Simulation summary

the BaF6Os(11-20) surface in R-3m (3.8-Å-thick slab) was studied in SevenNet-l3i5+D3(BJ) (machine-learned potential), where its surface energy per unit area equals 0.4 J/m2.
Within SevenNet-0 (machine-learned potential), the ordered Ga0.75Al0.25As(11-20) surface in P3m1 (10.0-Å-thick slab) is found to have a surface energy per unit area of 0.5 J/m2.
Within PBEsol, the (110) surface of SrTl in Pm-3m (8.5 Å film) is found to have a surface energy per unit area of 0.6 J/m2.
the LiO6RuSr2(100) surface in I4/m (8.2-Å-thick slab) was studied in HSE06 (remark: doubtful: it includes the strain energy of another functional's geometry), where its surface energy per unit area equals 0.4 J/m2.
Within WC, the (100) surface of GaAl4PSb4 in Imm2 (8.5 Å film) (remark: doubtful: it includes the strain energy of another functional's geometry) is found to have a surface energy per unit area of 0.6 J/m2.
Within PBEsol, the Al2AsCuSe2(100) surface in I-4m2 (3.9-Å-thick slab) is found to have a surface energy per unit area of 0.5 J/m2.
the AsLiSn(10-11) surface in R-3m (7.2-Å-thick slab) was studied in PBEsol, where its surface energy per unit area equals 0.4 J/m2.
The (111) face of neptunia (NpO2) in Fm-3m (12.3-Å-thick slab) was studied in PBEsol, where its surface energy per unit area equals 1.0 J/m2.
The (110) surface of Ti3Cu2 in I4/mmm (8.7 Å film) was studied in r²SCAN, where its surface energy per unit area equals 1.8 J/m2.
the F6PdZn(11-20) surface in R-3 (5.0-Å-thick slab) was studied in WC, where its surface energy per unit area equals 0.8 J/m2.
the AgCu(001) surface in P4/nmm (14.0-Å-thick slab) was studied in HSE06 (remark: doubtful: it includes the strain energy of another functional's geometry), where its surface energy per unit area equals 0.8 J/m2.
Within r²SCAN, the Fe2MnNi(11-20) surface in P-6m2 (4.9-Å-thick slab) (remark: doubtful) is found to have a surface energy per unit area of 1.9 J/m2.
The (11-20) surface of Nb2CN in P-6m2 (6.0 Å film) was studied in HSE06 (remark: doubtful: it includes the strain energy of another functional's geometry), where its surface energy per unit area equals 3.1 J/m2.
Within OFR2, the ordered Mg2Si0.25Sn0.75(111) surface in Pm-3m (11.5-Å-thick slab) (remark: doubtful: it includes the strain energy of another functional's geometry) is found to have a surface energy per unit area of 0.6 J/m2.
Within optB88-vdW, the (0001) face of calcium iridate (CaIrO3) in R-3 (4.8-Å-thick slab) (remark: doubtful: it includes the strain energy of another functional's geometry) is found to have a surface energy per unit area of 1.1 J/m2.
the CoGeIrTi(100) surface in I-4m2 (7.7-Å-thick slab) was studied in PBEsol, where its surface energy per unit area equals 2.5 J/m2.